Calculated properties

formula & symmetry & functional & calculated energy gap [eV] \\
\hline
VUCuO$_{6}$ & #14 & DD-r2SCANH with spin-orbit coupling & 2.39 \\
Ba2SrBeO4 & P21/c & hybrid DFT (HSE06) & 4.32 \\